Simulation summary

* second transition state for Ti–O bond cleavage by aqueous F⁻ in the TiO2 cluster model Ti(OH)F2-OTi(OH)3, 3 further explicit waters, etchant at 1 mol/L, a path on which the metal first binds the new group; at this point: H transfer: B3LYP-D4/C-PCM Ti–O distance to the leaving group 2.087 angstrom, magnitude of the imaginary vibrational frequency 774 cm-1